Computed values

Within ωB97X-D3(BJ), gas-phase abstraction from MoOF₄ by CH₃ to form MoOF₃ and CH₃F is found to have an activation entropy at 298 K and 1 bar (from separated reactants, doublet path) of -117.7 J/(mol K) and a zero-point contribution to the activation enthalpy (from separated reactants, doublet path) of 9.3 kJ/mol. the gas-phase dissociative ionization e⁻ + Ir(hfac)(C2H4) → Ir(C2H4) + hfac⁺ (rearranged) + 2 e⁻ (hfac: hexafluoroacetylacetonato) was studied in r2SCAN-D4//ωB97X-D3(BJ) (remark: not checked against measurements), where its thermochemical threshold energy at 0 K equals 14.19 eV. A Zn atom (bonded to 4 O at 1.91 to 2.10 Å) in amorphous In-Ga-Zn oxide (In:Ga:Zn = 1:2:1) (defect-free, quenched sample 2) was studied in r2SCAN meta-GGA (remark: such values missed their lab check; a learned potential made the glass), where its quadrupole coupling C_Q of ⁶⁷Zn equals 19.9 MHz and its field-gradient asymmetry η equals 0.75. Within RPBE ΔSCF on r2SCAN+rVV10 geometries, a surface Al atom (bonded to 6 Ru and 4 Al, and to Al of the adsorbate; 0.1 Å below the adsorbate-free surface's top heavy atom) beside intact adsorbed AlMeCl2 on clean RuAl(110) (coverage 1.00 per nm²) (remark: its lab check passed, but had no case like this; at best metastable, as a reacted form is lower) is found to have a core-level Al 2p3/2 binding-energy shift (relative to the substrate's own line) of 0.14 eV. CH₃C(CH)N/Mo(111) was studied in optB88-vdW//rev-vdW-DF2 (remark: the same calculation in rev-vdW-DF2 missed its lab check), where its formation energy (against CH4(g), NH3(g) and H2(g)) equals 1.19 eV. the decomposition of surface-bound SiCl₃ to surface-bound SiCl₂ and chlorine adatom on Cu(111) was studied in optB88-vdW//rev-vdW-DF2 (remark: the same calculation in rev-vdW-DF2 missed its lab check), where its activation barrier from the adsorbed reactant equals 0.28 eV. Within harmonic transition-state theory on optB88-vdW//rev-vdW-DF2, the reaction Ru(Cp)* → Ru(cyclo[CCHCHCHCH])* + H* on Ru/Si-terminated CsCl-type RuSi(110) (remark: the same calculation in rev-vdW-DF2 missed its lab check on barriers) is found to have a log10 of the forward rate constant in s⁻¹ (200 °C) of -3.4, a log10 of the forward rate constant in s⁻¹ (300 °C) of -0.7, a log10 of the forward rate constant in s⁻¹ (400 °C) of 1.2 and a log10 of the backward rate constant in s⁻¹ (300 °C, per site at unit coverages) of 6.0. Within HSE06-D3//r2SCAN+rVV10, SiMe3(NMe2) adsorbed on amorphous Al2O3 with 7.2 F per nm² (coverage 0.90 per nm², intact) (remark: not checked against measurements; one small patch, and a learned potential made the glass; the surface is metastable, as it has a lower form; a bond of the surface opens) is found to have an adsorption energy (negative if bound) of -1.92 eV. Within r2SCAN meta-GGA, Ta at the coincidence interface of Cu(111) with Ta-terminated WC-type TaN(0001) (one solute atom per 0.66 nm², matched at 4:3 surface cells, rotated by 30°, TaN strained by -0.6% and -0.6%) (remark: not checked against measurements; an idealized interface, with no sites tried inside the TaN) is found to have a segregation energy from a substitutional site in bulk Cu (negative if bound) (most stable site) of -0.66 eV. Within PBEsol on HSE06 geometries, substitutional Al on the Hf site in ordered Hf₀.₅Zr₀.₅O₂ [Pc, #7] (polar orthorhombic phase, Hf and Zr in alternate (001) planes, charge 0, spin 1/2, about C1 symmetry, nucleus: Zr with 7 O at 2.01 to 2.40 Å, 2.4 Å from the atom with the most spin) (remark: a lower, rearranged state exists; the isotropic part lacks core polarization) is found to have an axial ⁹¹Zr hyperfine coupling b (A∥ = a + 2b) of -0.52 MHz. Within transition-state theory on r2SCAN+rVV10, the reaction AsH3(g) → AsH2* + H* (dissociative adsorption) at the two atoms of one dimer (bare Si and bare Si) on clean (001)-oriented Si₀.₅Ge₀.₅ surface with a 2×1 surface unit cell (2.46 nm² cell) (remark: this method missed its lab check on barriers; one random arrangement of the alloy) is found to have a log10 of the rate constant of crossing the barrier in s⁻¹ (from the adsorbed state, 1000 °C) of 10.0. charge-compensated La/Ga co-doped polar orthorhombic Hf₀.₅Zr₀.₅O₂ (Pca2_1) with La on 6.25% and Ga on 6.25% of cation sites and vacancies on 3.12% of O sites (stress-free, one quasi-random Hf14Zr14La2Ga2O62 cell) was studied in r2SCAN+rVV10, where its mean Bader charge of La equals 2.14 e, its mean Bader charge of Hf equals 2.72 e, its mean Bader charge of Zr equals 2.68 e, its mean Bader charge of Ga equals 2.00 e and its mean Bader charge of O equals -1.35 e. A Zn atom (bonded to 4 O at 1.88 to 2.04 Å) in amorphous Ga-Zn oxide (Ga:Zn = 1:2) (defect-free, quenched sample 2) was studied in HSE06 on r2SCAN geometries (remark: such values missed their lab check; a learned potential made the glass), where its quadrupole coupling C_Q of ⁶⁷Zn equals 31.0 MHz. A Zn atom (bonded to 4 O at 1.92 to 2.20 Å) in a-In–Ga–Zn–O with cation ratio In:Ga:Zn = 1:3:2 (defect-free, quenched sample 1) was studied in r2SCAN meta-GGA (remark: such values missed their lab check; a learned potential made the glass), where its quadrupole coupling C_Q of ⁶⁷Zn equals 27.6 MHz and its field-gradient asymmetry η equals 0.85. Within rev-vdW-DF2//r2SCAN+rVV10, the reaction RuO4 → RuO3* + O* at a full inhibitor layer of methanethiol (bound by MeSH → CH3S* + ½ H2; 6.3 per nm²), less one molecule per cell, on bare Ru(0001) (1.57 nm² cell) (remark: not checked against measurements; its electronic state is in doubt; the inhibitors move aside, over an unknown barrier) is found to have a reaction energy (from the separated reactants to the adsorbed products) of -4.24 eV. Within detailed balance with unit sticking on optB88-vdW//rev-vdW-DF2, CpH adsorbed on Si-terminated tetragonal MoSi2(112) (remark: the same calculation in rev-vdW-DF2 missed its lab check on binding energies) is found to have a log10 of the desorption rate constant in s⁻¹ (200 °C) of -0.6, a log10 of the desorption rate constant in s⁻¹ (300 °C) of 2.7 and a log10 of the desorption rate constant in s⁻¹ (400 °C) of 5.0.